SevenNet-l3i5 (machine-learned potential) run on Al1 Ga3 In3 P7 (space group R3m) finished: lowest optical phonon at the zone centre (negative if imaginary) = 35.34 cm⁻¹
HISS run on Ca1 Mg1 Pd2 Si2 (space group P-3m1), on the lattice of CaMgPd2Ga2 finished: calculated band gap = 0.0 eV
DFT-LDA run on TlInSeCl6 (space group I-4), -2.4% uniaxial strain along [001], other dimensions held finished: calculated smallest direct gap = 1.805 eV
GW (G₀W₀@r2SCAN) run on Li2H4O2BrI (space group Pmm2), +1% uniaxial strain along [001], other dimensions held finished: calculated band gap = 6.5 eV
DFT (PBEsol) run on BeHgZnS3 (space group Imm2), -0.75% biaxial strain in the (100) plane finished: lowest optical phonon at the zone centre (negative if imaginary) = 37.36 cm⁻¹
DFT (PBEsol) run on Al2 Ga1 P3 (space group R3) finished: static dielectric constant = 11
DFT (PBEsol) run on ordered Sc0.75In0.25N (space group P4/mmm) finished: calculated band gap = 0.3 eV
DFT (PBEsol) run on NbPd (space group P4/nmm) (remark: without LO-TO splitting) finished: highest zone-center phonon frequency = 234 cm⁻¹
DFT (PBEsol) run on In1 Zn3 Zr4 (space group P4/mmm) finished: volume = 19 Å³ per atom
DFT (PBEsol) run on GeSiC (space group P-3m1) finished: volume = 15 Å³ per atom
EAM (force field) run on Ni5 Zr1 (space group Cmmm) finished: lowest optical phonon at the zone centre (negative if imaginary) = 128.4 cm⁻¹
mBEEF run on Ba2ZnF6 (space group P-3m1) finished: volume = 15 Å³ per atom
MS2 run on LaAlGe (space group P6/mmm) finished: formation energy = -0.7 eV per atom
DFT-LDA run on ordered MgS0.25Se0.5Te0.25 (space group R3m) finished: volume = 26 Å³ per atom
HSE12s run on cubic perovskite BaMoO3 finished: density of states within about 0.2 eV of the Fermi level = 0.326 states/eV per atom
r2SCAN+rVV10 run on Al3 As5 B2 (space group Imm2) finished: volume = 19 Å³ per atom
PET-OMat-S (machine-learned potential) run on Cu1 La2 Si1 (space group Pmm2) finished: formation energy = -0.4 eV per atom
r2SCAN meta-GGA run on magnesium gallium selenide (space group Cmcm) finished: volume = 21 Å³ per atom
rVV10 run on LaRhNiGa2 (space group I-4m2) finished: formation energy = -0.6 eV per atom
HSE06 hybrid DFT run on Hg1 Nb3 (space group Pm-3n) finished: formation energy = 0.1 eV per atom
r2SCAN meta-GGA run on Au3 Hf2 Mg1 (space group P4/mmm), at 5 GPa finished: lattice constant a = 3.121 Å, lattice constant c = 11.05 Å, density = 14.99 g/cm³, mean distance to the nearest neighbour = 2.854 Å, shortest distance from Au to its first shell of neighbours = 2.800 Å, longest distance from Au to its first shell of neighbours = 3.121 Å
HISS run on Ni1 Pt2 W1 (space group I4/mmm) (remark: without LO-TO splitting) finished: highest zone-center phonon frequency = 232 cm⁻¹
DFT-LDA run on Ge1 Si2 Ti6 (space group P-62m) finished: volume = 15 Å³ per atom
DFT-LDA run on Ba1 Br6 Cs1 K1 Mn1 (space group P3m1) (remark: doubtful: it includes the strain energy of another functional's geometry) finished: formation energy = -1.7 eV per atom
r2SCAN meta-GGA run on C2 Si2 Ta1 V3 (space group P3m1), on the lattice of TaV3Ga2C2 finished: mean distance to the nearest neighbour = 2.217 Å, mean distance from the Si site to its 12 nearest neighbours = 2.829 Å
optB88-vdW run on antimonselite (antimony selenide), -1% biaxial strain in the (100) plane finished: calculated band gap = 0.9 eV [experiment: unstrained Sb2Se3 (orthorhombic, Pnma): band gap = 1.2 eV (0 K, approximate)]
DFT-LDA run on Mg1 S1 Sc2 Se1 Te2 (space group P1) finished: hole mass (harmonic mean over directions) = 1.607 m_e
HSE06 hybrid DFT run on InAl3P2Sb2 (space group R3m), +1.5% biaxial strain in the (0001) plane, other dimensions held (remark: without LO-TO splitting) finished: highest zone-center phonon frequency = 429 cm⁻¹
DFT-LDA run on ordered Sn0.125Ge0.875 (space group I-42m) finished: lowest optical phonon at the zone centre (negative if imaginary) = 70.25 cm⁻¹
BLYP run on Hf2ZrVN4 (space group Pmm2) (remark: doubtful: it includes the strain energy of another functional's geometry) finished: formation energy = -1.6 eV per atom
PBEsol on HSE06 bands + SOC run on MgAl2GeN4 (space group I-42m) finished: electron mobility at 300 K (mean over directions) = 517.3 cm²/(V s), electron mobility at 300 K (in the basal plane) = 551.7 cm²/(V s), electron mobility at 300 K (along c) = 448.6 cm²/(V s), hole mobility at 300 K (mean over directions) = 16.42 cm²/(V s), hole mobility at 300 K (in the basal plane) = 16.21 cm²/(V s), hole mobility at 300 K (along c) = 16.84 cm²/(V s)
vdW-DF-cx run on Al3 B1 P3 Sb1 (space group Amm2) finished: formation energy = -0.3 eV per atom